{"formula": "Ge5Te6", "sg": "R-3m", "xc": "r2SCAN+D4", "volume per atom [Å3/atom]": 27.6}
{"formula": "YCoO3", "sg": "Pnma", "xc": "r²SCAN", "volume per atom [Å3/atom]": 10.2}
{"formula": "Ba2MnSi2O7", "sg": "P-421m", "xc": "HSE06", "remark": "with a line 95% as strong at 979 cm⁻¹", "HSE06 frequency of the most intense IR mode [cm⁻¹]": 894}
{"formula": "Rh-Hg-Tl compound RhHgTl3", "sg": "C2/m", "xc": "anisotropic Eliashberg theory in PBEsol", "Tc (aniso. Eliashberg) [K]": 1.2}
{"formula": "BaCaBr4", "sg": "P2/c", "xc": "TASK", "theoretical TASK lowest direct band gap minus fundamental band gap [eV]": 0.00}
{"formula": "titanium nickel phosphide (Ti3Ni4P4)", "sg": "Pm", "case": "(100) slab, nonmagnetic calculation", "xc": "r²SCAN", "surface energy γ [J/m2]": 1.71}
{"formula": "Ti-Zn-Al compound Ti2Zn3Al3", "sg": "Pmmm", "xc": "linear response in PBEsol", "electron-phonon coupling strength": 0.16}
{"formula": "chalcopyrite AgAlSe2", "sg": "I-42d", "xc": "strained cells' stresses (r2SCAN)", "longitudinal elastic stiffness given to AMSET [GPa]": 83}
{"formula": "monoclinic Ga2O3", "xc": "r²SCAN", "vertical energy gap from the conduction band edge to the next band up [eV]": 3.38, "smallest energy separation to the next band among states near the valence band maximum [eV]": 0.18, "mh* along the lightest direction [m₀]": 2.41, "largest principal effective mass of holes [m₀]": 6.34, "depth of the highest opposite-spin valence state below the valence band maximum [eV]": 0.00, "vertical energy spacing from the valence band edge to the next band below [eV]": 0.52}
{"formula": "Y-In-Sn compound Y2InSn3", "sg": "Cmmm", "xc": "optB86b-vdW", "mass per unit volume [g/cm³]": 7.05, "decomposition energy (negative if stable) [meV atom⁻¹]": 8, "electronic DOS g(EF) [per eV per atom]": 0.45}
{"formula": "Hg(OH)F", "sg": "P2_12_12_1", "xc": "Boltzmann equation in r2SCAN", "relative coherence contribution to the lattice thermal conductivity at 300 K (BTE, r2SCAN) [%]": 12.05, "lattice thermal conductivity anisotropy ratio κ_max/κ_min at 300 K (BTE, r2SCAN)": 4.07, "lattice thermal conductivity along the least conductive direction at 300 K (BTE, r2SCAN) [W/m-K]": 0.99, "mean phonon Γ/ω at 300 K (r2SCAN BTE) [%]": 5.36, "BTE-calculated mean phonon thermal conductivity κph at 300 K using the r²SCAN functional [W/m-K]": 2.24}
{"formula": "Hf-Rh-In compound Hf5Rh2In4", "sg": "Pbam", "xc": "r²SCAN", "intermediate-to-maximum principal plasma frequency ratio": 0.41, "flat-surface absorptance averaged over the solar spectrum [%]": 43, "light transmittance τv of a layer of thickness 200 nm under daylight illumination [%]": 0.00, "−ε1/ε2 at 555 nm": 0.00, "optical reflectance for 555 nm light [%]": 55, "polarization-dependent reflectance difference (555 nm) [points]": 2}